{"formula": "elemental rhodium (Rh)", "sg": "Fm-3m", "case": "pure shear stress on the (110) plane in the [1-10] direction", "xc": "r2SCAN", "remark": "run without spin, though a magnetic state lies lower at the highest stress", "change in volume when sheared to 1.4% strain [%]": 0.0, "change in volume when sheared to 3.5% strain [%]": 0.1, "change in volume when sheared to 7% strain [%]": 0.2, "change in volume when sheared to 10.5% strain [%]": 0.5, "change in volume when sheared to 14% strain [%]": 0.8}
{"formula": "amorphous HfO2 film with Ti3AlC(001) top and bottom electrodes", "case": "Al atom (bonded to 1 H at 1.78 Å, 1 O at 1.97 Å and 4 Ti at 2.74 to 2.88 Å; bonded to the added H; in the electrode's outer plane) at interstitial H (0.9 Å outside the electrode's outer plane) in a stack", "xc": "PBEsol ΔSCF on r2SCAN geometries", "remark": "atoms' shifts narrowly missed their lab check; one small model of the interface; the stack's own moments are left out", "Al 2p CEBE (zero at E_F, scale calibrated to one measured line) [eV]": 73.04}
{"formula": "HfO2(001) (monoclinic, clean surface)", "case": "Cl atom (in AlCl2; bonded to Al) of reacted AlCl3 (split into AlCl2 (on Hf and O) and Cl (on Hf)), adsorption density 0.95 nm⁻²", "xc": "HSE06 ΔSCF on r2SCAN+rVV10 geometries", "remark": "not checked against measurements; the surface is metastable, as it has a lower form; other products may be lower", "chemical shift ΔE_b of the chlorine 2p3/2 binding energy relative to chlorine bonded to aluminum in AlCl3 vapour [eV]": -2.45}
{"formula": "Ru(0001)-(2×2)-O (hcp hollow, 1/4 ML)", "case": "band of the skeletal bend at W bonded to five F and O (mixed with the Ru-F stretch of F bonded to Ru and W; one mode per cell) at the reacting site after the step WF6 → WF5* + F*, 1.0 nm² per periodic cell", "xc": "rev-vdW-DF2", "remark": "not checked against measurements; the product may have lower forms", "infrared band strength per cell for out-of-plane polarisation [km/mol]": 0.0}
{"formula": "gas-phase abstraction Pt(MeCp)(CH3)3 + O → Pt(cyclo[C(CH2)CHCHCHCH])(CH3)3 + OH", "xc": "PW6B95-D3(BJ)//ωB97X-D3(BJ)", "remark": "the same calculation in ωB97M-V missed its lab check on transition metals' reaction enthalpies", "ΔH of reaction at 298 K [kJ mol⁻¹]": -48.9}
{"formula": "reaction SbCl3(thf)(g) + e⁻ → SbCl2(thf)(g) + Cl⁻(g)", "case": "thf: tetrahydrofuran", "xc": "ωB97M-V//ωB97X-D3(BJ)", "remark": "not checked against measurements", "minimum energy thermochemically required for the reaction at 0 K [eV]": -0.16}
{"formula": "reaction Pt(CH3)3(Cp)* → Pt(CH3)3* + (Cp)* on Si-terminated PtSi(011) (axes b < a < c) precovered with 5.7 I per nm²", "case": "slab cell with a surface area of 1.58 nm²", "xc": "rev-vdW-DF2", "remark": "this method missed its lab check on clean surfaces' barriers; the surface itself rearranges; the layer rearranges into a higher form than its reference, and a lower one may exist", "barrier height from the adsorbed reactant to the transition state [eV]": 1.09, "saddle-point energy with respect to the gaseous reactant [eV]": 0.66}
{"formula": "amorphous HfO2 on amorphous SiO2", "case": "added O atom (bonded to 1 Si at 1.62 Å and 2 Hf at 2.04 to 2.29 Å; 1.1 Å into the amorphous HfO2 from the interface) at interstitial O (charge -2; 1.1 Å into the amorphous HfO2 from the interface) in a stack", "xc": "r2SCAN ΔSCF on HSE06 geometries", "remark": "atoms' shifts narrowly missed their lab check; one small model of the interface", "O 1s core-electron binding energy shift (ΔCEBE), zeroed at the interior average of the amorphous HfO2 film without the defect [eV]": -0.45}
{"formula": "(110) NiF2", "case": "reaction Ni* + 2 F* + 2 SiI4(g) → Ni vacancy + NiI2(g) + 2 SiFI3(g) at a top Ni atom (originally bonded to 5 F), 1.20 nm² slab cell", "xc": "HSE06-D3(BJ)//r2SCAN+rVV10", "remark": "r2SCAN+rVV10 missed its lab check on which materials etch", "overall ΔE per removed atom [eV]": 2.72}
{"formula": "a single Mo adatom on Al(111) with Sn in a quarter of its top layer", "xc": "transition-state theory on PBEsol", "remark": "not checked against measurements; a lower route may have been missed; the adatom is metastable, as it's lower once it enters or rearranges the surface; the adatom is partly embedded, or the surface buckles under it; the added element's arrangement is assumed; the prefactor is assumed, and may be tenfold off", "Γ_hop per path in the easiest direction at 25 °C [s⁻¹]": 2.4e-08, "Γ_hop per path in the easiest direction at 100 °C [s⁻¹]": 0.00038, "Γ_hop per path in the easiest direction at 250 °C [s⁻¹]": 25, "Γ_hop per path in the easiest direction at 400 °C [s⁻¹]": 13000}
{"formula": "ZrCl4 on a GaN(0001) slab with 75% as many Cl as top Ga atoms", "case": "coverage 0.95 × 10¹⁴ cm⁻², molecular state", "xc": "r2SCAN+rVV10", "remark": "the slab has an unscreened polarization field; a bond of the surface opens", "Bader net charge on the adsorbed molecule or its fragments [e]": 0.08, "adsorption-induced vacuum level shift [eV]": 0.78}
{"formula": "amorphous indium zinc oxide (1:2 In:Zn) with one O replaced by N", "case": "mean value over the sites", "xc": "DD-PBE0", "remark": "a learned potential made the glass; not checked against measurements, and a related check on crystals missed; a single hole may be bound too weakly", "effective Hubbard correlation energy U of the defect [eV]": -0.18}
{"formula": "ZrO2(-111) (monoclinic, clean surface)", "case": "Si atom (bonded to 4 H, and to O of the surface) of intact adsorbed SiH4, adsorption density 0.75 nm⁻²", "xc": "PBEsol ΔSCF on r2SCAN+rVV10 geometries", "remark": "not checked against measurements; at best metastable, as a reacted form is lower", "Si 2p3/2 BE shift from Si with 4 bonded H neighbors in SiH4 vapor [eV]": -1.61}
{"formula": "Ga3AlP4", "sg": "P-43m", "case": "Mn on Ga's site, an ordered alloy", "xc": "HSE06", "remark": "less sure for a partly filled d or f shell; a charge may not be stable; this method missed its lab check", "(+/0) donor level above the valence band [eV]": 0.02, "(+/0) donor level below the conduction band [eV]": 2.27}
{"formula": "the reaction CoCp(CO)2* → CoCp(CO)* + CO* on Si-terminated CoSi2(111) precovered with 5.4 CH3 per nm²", "case": "1.49 nm² cell", "xc": "rev-vdW-DF2", "remark": "this method missed its lab check on clean surfaces' barriers; the surface itself rearranges", "barrier height from the adsorbed reactant to the transition state [eV]": 0.23, "saddle-point energy with respect to the gaseous reactant [eV]": -0.97, "transition-state energy relative to that on the clean surface, both referenced to the gas phase [eV]": -0.49}
{"formula": "product-side complex on the gas-phase ligand-exchange pathway from MoF5 + AlI3 to MoF4I + AlFI2", "case": "2S+1 = 2", "xc": "ωB97M-V//ωB97X-D3(BJ)", "remark": "not checked against measurements", "ΔH_298 with respect to the isolated reactants [kJ mol⁻¹]": -176.7}